formula & space group & theory & result \\
\hline
monoclinic ScPtP & No. 11 & r²SCAN & absorption of a small sphere in water (400 to 700 nm) 9.8 μm²/μm³; absorption of a small sphere in water (700 to 1350 nm) 3.7 μm²/μm³ \\
Ca3NiP4 & Immm & r²SCAN & nearest neighbours (P–P) 2.24 Å; nearest neighbours (Ni–P) 2.25 Å; nearest neighbours (Ca–P) 2.88 Å \\
tetragonal Rb$_{2}$UOCl$_{5}$ & No. 107 & r2SCAN+U & quadrupole coupling size (O) 0.022 MHz; highest NQR line (O) 0.007 MHz \\
monoclinic Pd$_{2}$Zn & No. 10 & r²SCAN & formation energy -0.45 eV/atom \\